Computed values

CsRbCaMgSb2 in No. 25, 1/1 superlattice | r2SCAN meta-GGA | average volume per atom: 39 Å^3/atom
PtRhIn4 in No. 123, 1/1 superlattice | PBEsol+DMFT | max. long-lived d moment (PM state): 0.044 Bohr magnetons | largest equal-time local magnetic moment of any d shell: 1.108 Bohr magnetons | ratio of the quasiparticle effective mass to the band mass: 1.030
Te2As2S, two-dimensional crystal | DFT-LDA | E_vac − E_VBM: 5.1 eV
RuSi2 in No. 123 | DFT (PBEsol) | near-Fermi-level density of states (DOS, window half-width ≈ 0.4 eV): 0.295 states/eV per atom